Compound	Symmetry	System	Method	Calculated smallest direct gap [eV]
ZnCdGeSe<sub>4</sub>	I-4, tetragonal	-	HSE	2.515
SrGa<sub>2</sub>O<sub>4</sub> (strontium gallium oxide)	P2<sub>1</sub>, monoclinic	-	HSE	4.811
AlInO<sub>2</sub>Cl<sub>2</sub>	Pmm2, orthorhombic	-	DD-RSH-CAM	6.860
SnSi<sub>5</sub> (tin silicide)	P3m1, trigonal	-	HSE	1.044
YIn<sub>2</sub>AlN<sub>4</sub> (yttrium indium aluminum nitride)	Pm, monoclinic	on the lattice of YGa2AlN4	RS-DDH	2.664
Sr<sub>3</sub>As<sub>2</sub> (strontium arsenide)	P-3m1, trigonal	-	WC	0.738
Al<sub>3</sub>N<sub>2</sub>P	I-4m2, tetragonal	on the lattice of Ga3N2P	r2SCAN+D3(BJ)	0.873
BaSeBr	Immm	-	WC	1.757